[revTPSS] Nb₃Mo in Immm, orthorhombic: electronic DOS in a window of about ±0.2 eV centered on the Fermi energy = 0.986 states/eV per atom, avg. Fermi velocity vF = 4.656 10⁵ m/s
[r2SCAN] HfNbCu in P4/nmm, tetragonal (remark: without LO-TO splitting): highest optical phonon frequency at Γ = 226 1/cm
[PBEsol] MgNbCu₄ in F4̄3m, cubic: E_f = 0.07 eV per atom
[MACE-MPA-0 (machine-learned potential)] Cu₃In₂ in P3̄m1, trigonal: bulk modulus B = 80 GPa
[GFN1-xTB (tight binding)] GeSi₂ in I4̄m2, tetragonal, -2.4% uniaxial strain along [001]: E(ε) − E(0) = 3.214 meV per atom, uniaxial normal stress (compression negative) = -1.825 GPa
[optB86b-vdW] Y₂ZnGeO₆ in R3, rhombohedral (remark: doubtful): directional harmonic mean hole mass ⟨1/mh*⟩⁻¹ = 1.921 m₀
[PET-MAD-S 1.6 (machine-learned potential)] V2WMo in Fm-3m, on the lattice of Ta2WMo: lowest q = 0 optical phonon frequency ν_opt (minus sign if imaginary) = 129.5 1/cm
[r2SCAN] AlGe₂Sb in I4̄2d, tetragonal (remark: without LO-TO splitting): highest optical phonon frequency at Γ = 369 1/cm